Calculations on N substituting for B (next to 1 B and 2 C) in YB2C (Pbam) (1 in 16) with GGA-PBEsol yield an energy of substitution of 1.28 eV.
Calculations on manganese aluminate spinel with HSE (remark: not the ground state) yield a D_calc of 4.164 g/cm^3, a mean nearest-neighbour (NN) spacing of 1.937 Å, a unit-cell edge length a of 8.201 Å and a mean Mn–neighbor distance (4 nearest neighbors) of 2.010 Å. Experimentally, MnAl2O4 (Fd-3m) has a density of 4.04 g/cm³ (galaxite, natural mineral) and a = 8.277 Å (spinel).
Calculations on Si substituting for Sb (site 1 of 3) in Sr2Ni3AuSb4 (C222) (1 in 12) with r²SCAN yield a density of states N(E) averaged over approximately E_F ± 0.4 eV of 0.484 states/eV per atom.
Calculations on the neutral As vacancy in In4NP2As (Amm2) (relative to the pure elements, supercell of 32 atoms) with r²SCAN yield a formation energy of 1.33 eV.
With HSE03, we obtain for the (1 0 0) facet of Zr2Co2Au (P4/mbm) (3.4 Å thick) a net magnetization of 0.23 μ_B/atom.
With DFT-LDA, we obtain for the (001) surface of K2NiF4-type Ca2SiO4 (I4/mmm) (17.4 Å film) an ionization potential of 4.27 eV.
With HSE, we obtain for PuZnGa (Imma) a calculated electronic band gap of 0.00 eV.
Calculations on the (10-11) facet of TaNb6Co6 (R-3m) (8.4 Å thick) with PET-OMat-S (machine-learned potential) yield a surface formation energy of 2.55 J m-2.
With GGA-PBEsol, we obtain for a substitutional Zn impurity at the Ga site (site 2 of 2) in ordered In0.5Ga0.5P (P1) (1/8 substitution) an energy of substitution of 0.88 eV.
Calculations on the (0 0 1) facet of Fe2Rh2Pt5 (Fmmm) (11.5 Å thick) with BEEF-vdW (remark: doubtful: it includes the strain energy of another functional's geometry) yield a surface formation energy of 2.01 J m-2.
Calculations on the (0 1 0) facet of TaPd6Cu5 (Cmmm) (5.9 Å thick) with GGA-PBEsol yield a calculated electronic band gap of 0.00 eV.
With r²SCAN+D3(BJ), we obtain for HfSnSe2Te2 (P-3m1) a unit-cell edge length a of 3.897 Å and a length of lattice vector c of 12.95 Å.
Calculations on the (0 1 0) facet of Pb5SnTe6 (C2/m) (20.4 Å thick) with HSE yield an E_vac − E_CBM of 3.88 eV.
With PET-OMAD-S (machine-learned potential), we obtain for the (1 0 0) facet of InGa3Al2N6 (C2) (9.6 Å thick) a surface formation energy of 1.99 J m-2.
Calculations on Y3Ru4Bi (C2/m) with r²SCAN yield an average volume per atom of 19.1 Å³/atom.
Calculations on a substitutional As impurity at the N site in ZnGaNO (Pca21) (1/8 substitution) with r²SCAN50 yield a calculated maximum bandgap in the neighbourhood of the Fermi energy of 5.051 eV and a calculated energy separation between the highest filled and lowest empty states of 5.051 eV.